Calculations on NiCo2O4 in Imma with r2SCAN yield an energy of formation of -1.29 eV/atom.
Calculations on Ta3Te4 in P6_3/m with r²SCAN+rVV10 yield an energy of formation of -0.35 eV/atom.
With r2SCAN, we obtain for ScHfN2 in P4/mmm an energy of formation of -2.13 eV/atom.
With HSE06+D3, we obtain for CdZnGe2P4 in I-4 an energy of formation of -0.18 eV/atom.